DFT results

orthorhombic NiGe (Pnma) / r2SCAN / rms displacement along one axis at 298 K (Ni) 0.074 Å / rms displacement along one axis at 298 K (Ge) 0.072 Å
cubic intermetallic ErCu₄Ag (F-43m) / r2SCAN / rms displacement along one axis at 298 K (Er) 0.077 Å / rms displacement along one axis at 298 K (Cu) 0.083 Å / rms displacement along one axis at 298 K (Ag) 0.090 Å
hexagonal BaAl(BO<sub>3</sub>)F<sub>2</sub> (P-62c) / r2SCAN / rms displacement along one axis at 298 K (Ba) 0.088 Å / rms displacement along one axis at 298 K (Al) 0.076 Å / rms displacement along one axis at 298 K (B) 0.078 Å / rms displacement along one axis at 298 K (O) 0.092 Å / rms displacement along one axis at 298 K (F) 0.111 Å
orthorhombic CaTi<sub>2</sub>O<sub>5</sub> (Pmmn) / r2SCAN / rms displacement along one axis at 298 K (Ca) 0.088 Å / rms displacement along one axis at 298 K (Ti) 0.070 Å / rms displacement along one axis at 298 K (O) 0.090 Å